RbTlS<sub>5</sub> (Cm, monoclinic), Cl dopant on a S site (site 3 of 3), 1 in every 20 substituted by GGA-PBEsol → substitution energy E<sub>sub</sub> 0.21 eV
In<sub>3</sub>AlSb<sub>4</sub> (R3m, rhombohedral), Si dopant on a Sb site (site 4 of 4), 1 in every 16 substituted by r²SCAN → substitution energy E<sub>sub</sub> 1.20 eV
Ta<sub>3</sub>B<sub>4</sub> (Immm, orthorhombic), Bi dopant on a Ta site (7-fold site), 1 in every 15 substituted by r²SCAN → substitution energy E<sub>sub</sub> 8.01 eV
Mg<sub>3</sub>CdS<sub>4</sub> (P-43m, cubic), Hg dopant on a Cd site, 1 in every 8 substituted by SevenNet-0 (machine-learned potential) → substitution energy E<sub>sub</sub> 1.14 eV
Ga2AlN2As (Imm2), In substituting for Al, 1 in 5 by r²SCAN → substitution energy E<sub>sub</sub> 1.67 eV
MnGaGe (P4/nmm, tetragonal), Sb dopant on a Ge site, 1 in every 8 substituted by MACE-MPA-0 (machine-learned potential) → substitution energy E<sub>sub</sub> 0.53 eV
Ag2Al (P4/nmm), In substituting for Ag (next to 12 Ag), 1 in 16 by MACE-MPA-0 (machine-learned potential) → substitution energy E<sub>sub</sub> -0.25 eV
FeAl<sub>6</sub> (Cmcm, orthorhombic), Sn dopant on an Al site (site 1 of 3), 1 in every 24 substituted by r2SCAN-L (remark: doubtful: it includes the strain energy of another functional's geometry) → substitution energy E<sub>sub</sub> 1.32 eV
CaPtGa<sub>5</sub> (P4/mmm, tetragonal), Cd dopant on a Ga site (12-fold site), 1 in every 20 substituted by PET-OMAD-S (machine-learned potential) → substitution energy E<sub>sub</sub> 0.20 eV
Ba<sub>2</sub>LaAg<sub>5</sub>S<sub>6</sub> (C2/m, monoclinic), Te dopant on a S site (next to 5 Ag), 1 in every 12 substituted by HSE06 (remark: doubtful: it includes the strain energy of another functional's geometry) → substitution energy E<sub>sub</sub> 0.40 eV
NaHgPO<sub>4</sub> (Cmcm, orthorhombic), As dopant on an O site (site 2 of 2), 1 in every 16 substituted by GGA-PBEsol → substitution energy E<sub>sub</sub> 5.01 eV
Sc<sub>2</sub>Sn<sub>3</sub>Bi (I4<sub>1</sub>/amd, tetragonal), Ge dopant on a Sn site (next to 2 Bi, 6 Sc and 4 Sn), 1 in every 12 substituted by r2SCAN+rVV10+SOC (remark: doubtful: it includes the strain energy of another functional's geometry) → substitution energy E<sub>sub</sub> 0.13 eV